Computed values

- reaction MoHCp(CO)3(g) + 1/12 (CH3)3CNH2(g) → Mo(s) + 5/3 CH2CHCCH(g) + 1/12 CH3CN(g) + 3/2 CO2(g): CCSD(T) with measured sublimation enthalpies ΔH_298K for the reaction 2.58 eV
- reaction Ni(dmap)2(g) + 4 SiH2I2(g) → NiSi2(s) + 2 CH3N(CH3)CH2C(CH3)O(g) + 2 SiI4(g) + 5 H2(g), dmap: 1-dimethylamino-2-propoxide: ωB97M-V with measured sublimation enthalpies and rev-vdW-DF2's formation energy of the solid (remark: this method missed its lab check) ΔH_298K for the reaction -0.57 eV